First-principles data

- monoclinic zirconia, Cr incorporated on the Zr sublattice, Δμ_i = 0 for all elements, relative to the elemental phases: HSE06 hybrid DFT (remark: a hybrid suits this metal reservoir poorly; not checked against measurements) formation energy E_f of the defect with charge -2 for a Fermi level at the top of the valence band 12.29 eV
- α-germanium, substitutional Y, dopant-favourable growth limit, (Δμ_Y, Δμ_Ge) = (-2.07, 0) eV with respect to the elements: r2SCAN with HSE06 band edges (remark: an unsure finite-size correction; not converged with the cell's size; not checked against measurements) formation energy E_f of the defect with charge +1 for a Fermi level at the top of the valence band 3.56 eV